Simulation summary

Mg2Sc2O5 (R-3m), (01-18) surface
functional: r²SCAN+rVV10
surface energy: 1.74 J/m²

hexagonal C2 Si1 Zr3 (P6₃/mmc, #194), (101̄1) surface plane
functional: DFT-r2SCAN
surface energy: 2.10 J/m²

triclinic Cu1 O6 V2 (P1̄, #2), (100) surface plane
functional: DFT-r2SCAN
surface energy: 0.34 J/m²

cubic Al1 Cu1 La1 Li1 (F4̄3m, #216), (331) surface plane
functional: DFT-r2SCAN
surface energy: 0.89 J/m²

orthorhombic Bi2 Mg1 Te4 (Cmc2₁, #36), (012) surface plane
functional: r²SCAN+rVV10
remark: perhaps lowered by a distortion
surface energy: 0.44 J/m²

triclinic Sc5 Se4 Te4 (P1, #1), (100) surface plane
functional: r²SCAN+rVV10
surface energy: 0.58 J/m²

orthorhombic ZnSiN₂ (Pna2₁, #33), (110) surface plane
functional: DFT-r2SCAN
remark: may be polar
surface energy: 2.33 J/m²

K2Sn3O7 (Pnma), (001) surface
functional: DFT-r2SCAN
surface energy: 0.72 J/m²

monoclinic Ba2 Cu2 Hf1 Te5 (C2/m, #12), (101̄) surface plane
functional: DFT-r2SCAN
surface energy: 0.17 J/m²

Hf4Ir2Pd2Sn2SbAs (C2), (100) surface
functional: DFT-r2SCAN
remark: may be polar
surface energy: 1.92 J/m²

Ca3SiO (Pm-3m), (100) surface
functional: DFT-r2SCAN
surface energy: 1.04 J/m²

monoclinic Cl6 Hf1 Zr2 (Cm, #8), (001) surface plane
functional: r²SCAN+rVV10
surface energy: 0.14 J/m²

orthorhombic Ag1 Cu1 Nb1 (Cmme, #67), (001) surface plane
functional: DFT-r2SCAN
surface energy: 0.81 J/m²

tetragonal Co1 Fe2 Pd1 Rh1 (I4mm, #107), (103) surface plane
functional: DFT-r2SCAN
surface energy: 2.21 J/m²

trigonal Co1 I4 Mg1 Sb1 Sc2 (P3m1, #156), (101̄7) surface plane, spin polarization neglected
functional: r²SCAN+rVV10
remark: may be polar
surface energy: 0.46 J/m²

monoclinic Br32 Hg1 Li8 Sn11 (C2/m, #12), (201̄) surface plane
functional: DFT-r2SCAN
surface energy: 0.10 J/m²